PBEsol on HSE06 geometries predicts that Cu on Zn's site next to Li on Zn's site in wurtzite ZnO in P63mc (charge 0, spin 1, about Cs symmetry, nucleus: Cu with 4 O at 1.85 to 1.92 Å, part of the defect and with the most spin) (remark: not checked against measurements) has a ⁶³Cu quadrupole coupling constant C_Q of 39.7 MHz.
B3LYP-D4/C-PCM predicts that Si(CH₃)(OH)₂–OSiH₃ + H₃O⁺(aq) (Si–O acid hydrolysis, low-k OSG cluster model) (4 additional explicit H₂O, etchant at 1 mol L⁻¹, associative reaction path) (remark: this method missed its lab check; probably too high, as the hydronium must stay beside the bond) has a free energy rise between the two structures that determine the ωB97M-V barrier (25 °C) of 93.5 kJ mol⁻¹.
r²SCAN predicts that the F_{C}-Al_{Si} complex in 4H-SiC (4H, q = 0, sites: C (4 Si at 1.89 Å) and Si (4 C at 1.89–1.90 Å)) (remark: such values missed their lab check) has a C 1s core-electron binding energy shift ΔCEBE referenced to defect-free bulk (initial-state model, mean of 2 atoms at a distance of 3.2 Å from the defect centre) of 0.39 eV, a Si 2p core-electron binding energy shift ΔCEBE referenced to defect-free bulk (initial-state model, mean of 2 atoms at a distance of 3.6 Å from the defect centre) of -0.15 eV, an initial-state Si 2p BE shift vs. pristine bulk (one atom, 3.8 Å from defect center) of -0.07 eV, an initial-state C 1s BE shift vs. pristine bulk (one atom, 3.9 Å from defect center) of 0.46 eV and an initial-state Si 2p BE shift vs. pristine bulk (one atom, 5.4 Å from defect center) of 0.25 eV.
LC-ωPBE-D3(BJ)/SMD//B3LYP-D4 predicts that the reaction in water from reactants SiF(OH)₂(CH₃) and H₃PO₄ to products CH₄ and SiF(OH)₂(OP(O)(OH)₂) (1 molar in pure water, molecules treated as undissociated, explicit solvent omitted) (remark: checked against only a few measurements) has a Δ_rG(25 °C) of -77.6 kJ mol⁻¹.
LAK + defect scattering theory gives interstitial F next to a vacancy of Al in CuAl2 in I4/mcm (remark: not checked against measurements) an orientationally averaged specific residual resistivity (dilute limit) of 12.4 μΩ cm per at.%.
optB88-vdW//rev-vdW-DF2 predicts that the formation of N(CH₃)₂* and NH₂* from (CH₃)₂NNH₂* on ruthenium (0001) precovered with CH₂CHCH₂ at an areal density of 2.9 × 10¹⁴ cm⁻² (simulation cell of 1.02 nm² in the surface plane) (remark: the same calculation in rev-vdW-DF2 missed its lab check on clean surfaces' barriers) has an E_a from the adsorbed reactant of 0.41 eV and a change in transition-state energy from the clean surface, with both energies relative to the gas of 0.77 eV.
DD-PBE0 on HSE06 geometries predicts that the O_{C}-B_{C} complex in C in Fd3̄m, no. 227 (charge -2, spin 1/2, about C1 symmetry, nucleus: C with 4 C at 1.53 to 1.55 Å, 2.33 Å from the atom with the most spin, the lower in isotropic coupling's size of 2 such) has an A_iso(¹³C) of 39.5 MHz, an axial component b of the carbon-13 hyperfine tensor (A∥ = a + 2b) of 3.23 MHz and a Voronoi atomic spin population ρ of 0.031 electrons.
HSE06+D3(BJ)//r²SCAN+rVV10 gives a single Fe adatom on clean AlN(101̄0) (unreacted with the surface) (remark: the same calculation in r2SCAN+rVV10 missed its lab check) an adatom binding energy E_b, free-atom reference (positive = bound) of 2.46 eV.
BEEF-vdW on rev-vdW-DF2 geometries predicts that an ordered monolayer of the phosphonic acid C11H26NO3P (R-PO(OH)2 → RPO3H* + ½ H2, R = 11-aminoundecyl) on adsorbate-free W(110) surface (coverage 4.72 molecules nm⁻², 1 per surface cell) (remark: this kind of calculation missed its lab check; such changes were mostly too negative; its size may be too small, as electrons may leak into the layer) has a work function change upon coating of -3.31 eV.
G0W0@ωB97X-D3(BJ)//ωB97X-D3(BJ) predicts that gaseous NiCp(allyl) (name: (allyl)(cyclopentadienyl)nickel) (remark: not checked against measurements) has a binding energy of occupied level 13, counted from the highest, with levels of like energy grouped of 16.3 eV, a binding energy of occupied level 14, counted from the highest, with levels of like energy grouped of 17.3 eV, a binding energy of occupied level 15, counted from the highest, with levels of like energy grouped of 17.8 eV, a binding energy of occupied level 16, counted from the highest, with levels of like energy grouped of 18.6 eV, a binding energy of occupied level 17, counted from the highest, with levels of like energy grouped of 21.6 eV and a binding energy of occupied level 18, counted from the highest, with levels of like energy grouped of 22.3 eV.
ωB97X-D3(BJ) gives the reactant complex of the gas-phase protolysis W(NH2)2Cl4 + NH3 → W(NH2)3Cl3 + HCl (singlet) a r(H–Cl) for the bond made in the reaction of 2.32 angstrom and a H-Cl Mayer bond order (bond formed by the reaction) of 0.04.
TASK on r²SCAN geometries gives In₂O₃:I (Ia-3, [I] = 4.8×10²⁰ cm⁻³, 1.04% of O sites) (periodically repeated neutral dopants, lattice constants fixed at the undoped r2SCAN values, no SOC) (remark: not checked against measurements) a rigid-band Fermi level above the CBM of the pristine host at the same electron density of 0.758 eV and an electronic density of states at E_F from the undoped band structure, rigidly filled with the same number of conduction electrons of 1.1e+21 per eV per cm³.
r²SCAN+rVV10 predicts that the reaction N2H4(g) + C2H5* → N2H3* + C2H6(g) (exchange with a surface group; the molecule's H atom bonds to the surface group's C atom, and the rest of the molecule stays on the surface) at a surface Ga atom on otherwise H-covered GaN(0001) (H on three top atoms in four, a neighbouring Ga bears H, 1.05 nm² cell) has a TS distance between the H and C atoms that become bonded of 1.30 angstrom, a d(N–H) at the TS (bond cleaved) of 1.51 angstrom, a d(Ga–C) at the TS (bond cleaved) of 2.24 angstrom and a lower bound on the imaginary mode frequency at the first-order saddle point of 965 cm-1.
HSE06 on r²SCAN geometries gives AlAs (F-43m) with a substitutional cadmium concentration of 1.4×10²¹ cm⁻³ (6.25% of the aluminum sublattice) (periodically repeated neutral dopants, lattice constants fixed at the undoped r2SCAN values, no SOC) (remark: not checked against measurements) a hole Fermi energy E_v − E_F of the undoped host at equal hole density in the rigid-band approximation of 0.238 eV and a Fermi-level density of states N(E_F) for the same number of holes in rigid host bands of 8.6e+21 per eV per cm³.
binary-encounter-Bethe (BEB) theory on G0W0 levels//ωB97X-D3(BJ) predicts that gaseous AlH2(OSiMe3) (name: dihydrido(trimethylsiloxo)aluminium) (remark: not checked against measurements) has a total ionization cross section at an incident electron energy of 12 eV of 0.414 Å², a total ionization cross section at an incident electron energy of 15 eV of 2.27 Å², a total ionization cross section at an incident electron energy of 20 eV of 6.79 Å², a total ionization cross section at an incident electron energy of 30 eV of 12.8 Å², a total ionization cross section at an incident electron energy of 50 eV of 17.4 Å² and a total ionization cross section at an incident electron energy of 70 eV of 18.2 Å².
rev-vdW-DF2 predicts that the band of the O-H stretch of OH bonded to Ta (one mode per cell) at the reacting site after the step Ta-O-H* + HfCl4 → Ta-O-HfCl3* + HCl (earlier: TaCl5 binds at O-H and loses Cl as HCl, then H2O replaces the grafted group's Cl with OH, releasing HCl (four times)) on α-cristobalite SiO2(101) with 4.9 single silanols per nm² (1.6 nm² cell) (remark: the product may have lower forms) has a mean bond distance of the stretching bonds of 0.971 angstrom.
r²SCAN ΔSCF on r²SCAN+rVV10 geometries predicts that a C atom (bonded to H and 2 C; one of 5 alike) of intact adsorbed aniline on bare non-crystalline Al₂O₃ (surface coverage 0.90 nm⁻²) (remark: one small patch, and a learned potential made the glass) has a C 1s binding energy (referenced to the vacuum level of the adsorbate-free surface, calibrated to one measured line) of 290.85 eV.
r²SCAN with a full core hole predicts that an O atom (neighbours Ga at 1.83 Å (which has 4 O), Zn at 1.94 Å (4 O), Zn at 2.01 Å (4 O)) in amorphous gallium-zinc oxide (1:2 Ga:Zn) (quenched structure 6, no defects, broadening of 1 eV, energy axis shifted so the ZnO peak matches experiment) (remark: such values missed their lab check; a learned potential made the glass) has a photon energy at which the O K-edge absorption cross section first reaches 0.25 Mb of 532.01 eV, an absorption-weighted mean photon energy ⟨E⟩ at the O K edge from 528 to 548 eV of 538.62 eV, an energy of the 1st of 4 peaks in the oxygen K-edge X-ray absorption spectrum of 534.3 eV, an O K-edge XAS peak position (peak 2 of 4) of 536.8 eV, an O K-edge XAS peak energy E_peak (3rd of 4) of 540.7 eV and an O K-edge XAS peak position (4th of 4 peaks) of 546.2 eV.
r²SCAN gives a Ga atom (bonded to 5 O; 3.09 Å from the defect) at interstitial H (charge -1; as a hydroxyl; nearest metals Ga at 2.3 Å, Ga at 2.5 Å, Ga at 2.6 Å, Ga at 2.7 Å and Ga at 2.9 Å) in amorphous In-Ga oxide (In:Ga = 1:5) (remark: not checked against measurements; a learned potential made the glass; metals trap two of the electrons, and in HSE06 such forms are almost never as stable as charge +1; includes a lasting rearrangement of the glass; without the cell's charged background, about 0.2 eV higher per unit of positive charge; with the core hole its sign may differ) a Ga 1s BE shift (initial state only) vs. mean Ga BE of the defect-free film of -0.50 eV and an initial-state Ga 1s core-level binding energy shift relative to the same atom in the defect-free structure of -0.18 eV.
BEEF-vdW on rev-vdW-DF2 geometries gives an ordered monolayer of the amine C12H27N (R-NH2 → RNH2*, R = dodecyl) on clean h-La₂O₃(0001) surface (remark: this kind of calculation missed its lab check) a grafting density σ with minimum energy per molecule (σ = 2.99, 3.74 or 4.99) of 2.99 molecules/nm².
LAK on r²SCAN geometries predicts that a Zn atom (bonded to 4 O at 1.90 to 2.00 Å) in amorphous In-Ga-Zn oxide (In:Ga:Zn = 5:1:3) (defect-free, quenched sample 6) (remark: such values missed their lab check; a learned potential made the glass) has a QCC C_Q for Zn-67 of -19.5 MHz.
r²SCAN predicts that the F_{O}-Al_{Sc} complex in cubic Sc₂O₃ in Ia3̄, no. 206 (charge state +1, at the Sc site with 6 O neighbors at 2.12 Å) has a Q_O (Bader, single atom at r = 3.3 Å from the defect centre) of -1.39 e, an O Bader charge averaged over 2 atoms located 3.5 Å from the center of the defect of -1.38 e, a Sc Bader charge averaged over 2 atoms located 4.0 Å from the center of the defect of 2.07 e, a Q_O (Bader, single atom at r = 4.1 Å from the defect centre) of -1.37 e, a Q_O (Bader, single atom at r = 4.6 Å from the defect centre) of -1.37 e and a Q_O (Bader, single atom at r = 4.9 Å from the defect centre) of -1.37 e.
ωB97M-V/SMD//B3LYP-D4 gives Si–N bond cleavage in Si(CH₂SiH₃)(OH)₂-NHSiH₃ (a cluster model of SiCN) by aqueous F⁻ in the presence of NH₄⁺ (1 M pre-complexed etchant, +3 explicit H2O, associative route) (remark: this method missed its lab check; in ωB97M-V/SMD it lies below a neighboring minimum, so is no barrier from that side) a TS3 free energy referenced to the free reactants (H transfer, 25 °C) of 31.0 kJ mol⁻¹ and a relative Gibbs energy of TS4 (Si-N bond breaking, 25 °C, separated reactants set to zero) of 33.6 kJ mol⁻¹.
PW6B95-D3(BJ)//ωB97X-D3(BJ) predicts that the gas-phase ligand exchange Rh(EtCp)(CO)2 + AlH3 → RhH(CO)2 + AlH2(EtCp) (remark: not checked against measurements) has a 298 K enthalpy of the transition structure for elementary step 1 of 2 on the singlet PES relative to infinitely separated reactants of 6.3 kJ mol⁻¹.